| crystal | space group | theory | remark | net magnetization [μB/atom] |
|---|---|---|---|---|
| CsNaSi$_{2}$ | I4$_{1}$/acd | r2SCAN+rVV10 | - | 0.0 |
| BiK$_{3}$Te$_{3}$ | P2$_{1}$3 | r2SCAN+rVV10 | - | 0.0 |
| N$_{6}$SrZr$_{4}$ | P2/m | DFT-r2SCAN | - | 0.0 |
| CuKLiS$_{4}$Ta | Ama2 | DFT-r2SCAN | - | 0.0 |
| As$_{2}$CdK$_{4}$ | R$\bar{3}$m | r2SCAN+rVV10 | - | 0.0 |
| Ca$_{2}$O$_{6}$PbZr | P$\bar{1}$ | DFT-r2SCAN | - | 0.0 |
| Ca$_{3}$Ge$_{5}$La$_{2}$ | Cmcm | DFT-r2SCAN | - | 0.0 |
| O$_{4}$SnTi | P2/c | DFT-r2SCAN | - | 0.0 |
| Ga$_{2}$S$_{2}$Si | P$\bar{3}$m1 | r2SCAN+D4 | - | 0.0 |
| Ag$_{2}$Hg$_{7}$Nb$_{2}$Pb$_{5}$S$_{4}$ | P3m1 | DFT-r2SCAN | - | 0.0 |
| B$_{4}$C$_{12}$Ta$_{13}$V | P$\bar{3}$m1 | DFT-r2SCAN | - | 0.0 |
| Bi5Ir2O12 | C2/m | DFT-r2SCAN | - | 0.0 |
| CrFe$_{2}$Pt$_{4}$ | P4/mmm | DFT-r2SCAN | the magnetic order is undecided | 0.0 |
| Ca$_{6}$IrSr | C2/c | DFT-r2SCAN | - | 0.0 |
| HgIn$_{2}$SSe$_{3}$ | R$\bar{3}$m | r2SCAN+rVV10 | - | 0.0 |
| IrOs$_{7}$Si$_{4}$Ti$_{4}$ | P$\bar{4}$3m | DFT-r2SCAN | - | 0.0 |
| I$_{3}$OTa | C2/m | r2SCAN+rVV10 | - | 0.0 |
| PdGe7V8O32 | Fmm2 | r2SCAN+U | - | 0.0 |
| Al$_{13}$As$_{4}$Li$_{3}$Mg$_{13}$S$_{20}$Se$_{8}$ | P$\bar{4}$2m | DFT-r2SCAN | - | 0.0 |
| AsHO$_{3}$ | C2/c | r2SCAN+D4 | - | 0.0 |
| B$_{6}$SiTi$_{4}$ | Cmmm | DFT-r2SCAN | the magnetic order is undecided | 0.1 |
| Ba$_{5}$Br$_{2}$NbO$_{9}$Sc$_{2}$ | P4mm | r2SCAN+rVV10 | the magnetic order is undecided | 0.1 |
| Cs2Ba2Te3 | I213 | r2SCAN+rVV10 | - | 0.0 |
| Ag$_{13}$Ga$_{7}$In$_{7}$O$_{28}$Tl | P3 | HSEsol | - | 0.0 |